Computed values

With HSE06, we obtain for the S_Si-N_i complex in elemental silicon (charge 0, spin 1/2, about Cs symmetry, nucleus: Si with 4 Si at 2.36 to 2.37 Å, 3.8 Å from the atom with the most spin, mean of 2 alike) (remark: the cell is far too small for this state; the isotropic part lacks core polarization) a weakest principal silicon-29 hyperfine coupling of -20.8 MHz, an intermediate-magnitude principal value of the ²⁹Si hyperfine tensor of -22.0 MHz and a largest-magnitude principal value of the ²⁹Si hyperfine tensor of -24.3 MHz.
With HSE06, we obtain for the point defect Pd_Si in 4H-carborundum (space group P63mc, no. 186) (4H polytype, charge -2, spin 1, on the hexagonal site of Si, about C3v symmetry, nucleus: Si with 4 C at 1.80 to 1.90 Å, 3.08 Å from the atom with the most spin, mean of 3 alike) (remark: the ground state is unsure; the isotropic part lacks core polarization) a weakest principal silicon-29 hyperfine coupling of -7.70 MHz, an intermediate-magnitude principal value of the ²⁹Si hyperfine tensor of -7.80 MHz and a largest-magnitude principal value of the ²⁹Si hyperfine tensor of -9.39 MHz.